Calculated properties

According to r2SCAN+rVV10, a neutral Li interstitial in cubic Hf3N4 [I-43d] (28-atom cell, N-rich) (remark: doubtful: it includes the strain energy of another functional's geometry) has an E_form of 4.11 eV. According to PBEsol, the (100) surface plane of rutile vanadium dioxide (13.7 Å thick) (remark: doubtful: it includes the strain energy of another functional's geometry) has a surface energy σ of 0.68 J/m².